First-principles data

Cd3HgS2Te2 (space group P3m1) by LDA => shear modulus (Hill average) 14.76 GPa, Young's modulus (Hill average) 40.44 GPa, elastic constant C11 72.61 GPa, elastic constant C12 43.56 GPa, elastic constant C13 37.13 GPa, elastic constant C33 87.11 GPa
GaBP2 (space group Cm) by PET-OMAD-S (machine-learned potential) => shear modulus (Hill average) 73.73 GPa, Young's modulus (Hill average) 181.7 GPa, highest zone-centre vibration of the computed cell 705.3 cm⁻¹, energy of mixing from BP and GaP in the P63mc structure 202.0 meV/atom, Poisson's ratio (Hill average) 0.232, Vickers hardness (empirical estimate) 11.13 GPa
Sr4La2AlInO2 (space group I4/mmm) by MACE-MPA-0 (machine-learned potential) => shear modulus (Hill average) 32.93 GPa, Young's modulus (Hill average) 79.98 GPa, elastic constant C11 90.19 GPa, elastic constant C12 18.28 GPa, elastic constant C13 32.45 GPa, elastic constant C33 73.48 GPa
LiTaO2 (space group P63/mmc) by MACE-MPA-0 (machine-learned potential) => shear modulus (Hill average) 97.42 GPa, Young's modulus (Hill average) 245.9 GPa, elastic constant C11 338.3 GPa, elastic constant C12 130.0 GPa, elastic constant C13 65.04 GPa, elastic constant C33 356.1 GPa
NaLiAg2Sr2S4 (space group Cm) by PET-OMat-S (machine-learned potential) => shear modulus (Hill average) 25.79 GPa, Young's modulus (Hill average) 65.49 GPa, highest zone-centre vibration of the computed cell 292.2 cm⁻¹, energy of mixing from NaLi3Sr2S4 and NaAg3Sr2S4 in the Cm structure -11.08 meV/atom, Poisson's ratio (Hill average) 0.269, longitudinal speed of sound in a polycrystal 4.507 km/s
intermetallic Co3NiFe4 (space group Im-3m) by MEAM (force field) => shear modulus (Hill average) 68.54 GPa, Young's modulus (Hill average) 185.5 GPa, elastic constant C11 236.1 GPa, elastic constant C12 198.3 GPa, elastic constant C44 149.6 GPa, Poisson's ratio (Hill average) 0.353
ordered Zn0.5Hg0.5Se (space group P3m1) by Stillinger-Weber (force field) => shear modulus (Hill average) 22.98 GPa, Young's modulus (Hill average) 61.04 GPa, elastic constant C11 100.1 GPa, elastic constant C12 47.08 GPa, elastic constant C13 38.75 GPa, elastic constant C33 86.86 GPa
sodium lithium strontium oxide Na3LiSr2O4 (space group Cm) by r2SCAN => shear modulus (Hill average) 40.83 GPa, Young's modulus (Hill average) 101.5 GPa, highest zone-centre vibration of the computed cell 476.1 cm⁻¹, energy of mixing from Na2SrO2 and Li2SrO2 in the P-3m1 structure 23.19 meV/atom, Poisson's ratio (Hill average) 0.242, longitudinal speed of sound in a polycrystal 5.776 km/s